Computed values

[rev-vdW-DF2] transition-state structure for N diffusing into the Mo(110) slab, N areal density 1.8 × 10¹⁴ cm⁻², lowest-energy subsurface site no deeper than 2.15 Å ↔ lowest-energy site at 2.15–4.3 Å depth: maximum host-atom displacement = 0.24 Å, host-lattice strain energy = 1.24 eV
[rev-vdW-DF2] subsurface interstitial O under the Al-terminated RuAl(100) surface, 1.4 O atoms/nm², most stable site 2.15 to 4.3 Å deep: maximum host-atom displacement = 0.32 Å, host-lattice strain energy = 1.11 eV
[rev-vdW-DF2] subsurface interstitial H under the Al-terminated θ-CuAl2(001) surface, the most weakly bound atom of an adsorbed layer of 9.6 H atoms/nm² (7 per cell), with the others left on the surface, most stable site up to 2.15 Å deep: maximum host displacement Δr_max due to all H atoms in the cell = 0.63 Å, substrate deformation energy per supercell caused by all its H atoms = 1.33 eV
[rev-vdW-DF2] subsurface F_i in Cu(111), 2.0 F atoms/nm², lowest-energy site within 2.15 Å below the surface: maximum host-atom displacement = 1.09 Å, host-lattice strain energy = 1.49 eV
[rev-vdW-DF2] subsurface H_i beneath Ni/Si-terminated NiSi(010), axes b < a < c, 1.7 H atoms/nm², most stable site up to 2.15 Å deep: maximum host-atom displacement = 0.39 Å, host-lattice strain energy = 0.27 eV
[rev-vdW-DF2] subsurface interstitial C under the Co/Si-terminated CoSi2(110) surface, 1.2 C atoms/nm², most stable site up to 2.15 Å deep: maximum host-atom displacement = 0.96 Å, host-lattice strain energy = 1.29 eV
[rev-vdW-DF2] atomic O on the Al/Ni-terminated NiAl(110) surface, 1.4 O atoms/nm², most stable site: maximum host-atom displacement = 0.16 Å, host-lattice strain energy = 0.17 eV
[rev-vdW-DF2] hydrogen atom adsorbed on the Al/Ir termination of IrAl(110), H coverage 2.0 atoms/nm², lowest-energy site: maximum host-atom displacement = 0.07 Å, host-lattice strain energy = 0.06 eV
[rev-vdW-DF2] subsurface interstitial H under the Si-terminated TaSi2(10-12) surface, 1.0 H atoms/nm², most stable site up to 2.15 Å deep: maximum host-atom displacement = 0.83 Å, host-lattice strain energy = 0.53 eV
[rev-vdW-DF2] subsurface O_i beneath Al/Rh-terminated RhAl(110), 4 O adatoms per cell (5.3 nm⁻²), the most weakly bound one moved to its preferred subsurface site no deeper than 2.15 Å while the rest remain adsorbed: maximum host displacement Δr_max due to all O atoms in the cell = 0.60 Å, substrate deformation energy per supercell caused by all its O atoms = 1.82 eV
[rev-vdW-DF2] surface-bound atomic hydrogen on iridium (100), H coverage 1.7 atoms/nm², lowest-energy site (remark: the real surface reconstructs, unlike this one; not fully relaxed): maximum host-atom displacement = 0.03 Å, host-lattice strain energy = 0.01 eV
[rev-vdW-DF2] subsurface interstitial S under the Al/Sc-terminated Al3Sc(111) surface, 1.1 S atoms/nm², most stable site 2.15 to 4.3 Å deep (remark: metastable, as a structure with a displaced host atom lies over 1 eV lower): maximum host-atom displacement = 1.16 Å, host-lattice strain energy = 2.25 eV
[rev-vdW-DF2] the transition state for diffusion of F into the Si-terminated C54-TiSi2(111) surface, axes a < b < c, 1.5 F atoms/nm², between its most stable site up to 2.15 Å deep and that 2.15 to 4.3 Å deep (remark: the clean surface is partly reconstructed): maximum host-atom displacement = 0.68 Å, host-lattice strain energy = 2.11 eV
[rev-vdW-DF2] subsurface O_i beneath Al/Co-terminated CoAl(110), 7 O adatoms per cell (10.3 nm⁻²), the most weakly bound one moved to its preferred subsurface site no deeper than 2.15 Å while the rest remain adsorbed (remark: metastable, as a structure with another adatom moved lies lower): maximum host displacement Δr_max due to all O atoms in the cell = 1.13 Å, substrate deformation energy per supercell caused by all its O atoms = 3.90 eV